Computed values

formula & symmetry & case & method & remark & ΔE$_{f}$ [eV per atom] \\
\hline
TiPTe$_{3}$ & - & 2D slab & r2SCAN meta-GGA & doubtful: it includes the strain energy of another functional's geometry & -0.33 \\
ordered Ta$_{0.25}$Nb$_{0.75}$P & R$\bar{3}$m & - & DFT (PBE) & doubtful: it includes the strain energy of another functional's geometry & -0.60 \\
LuAu$_{2}$ & I4/mmm & - & PET-OMat-S (machine-learned potential) & - & -0.91 \\
FeNbO$_{4}$ & Cmmm & - & SCAN & not the ground state; doubtful: it includes the strain energy of another functional's geometry & -2.30 \\